DFT results

When tetragonal Fe₂Pd₃Au [P4/mmm] is calculated with TASK, the density of states within about 0.2 eV of the Fermi level is 0.669 states/eV per atom, the spin polarisation near the Fermi level is -65.69 % and the largest spin moment on one atom is 3.408 μB.

We ran DFT-PBEsol on the (101̄0) surface of trigonal Ni₃Au₂CuSn₆ [P3̄m1] (3.5 Å thin film) and found that its density of states within about 0.2 eV of the Fermi level is 0.618 states/eV per atom.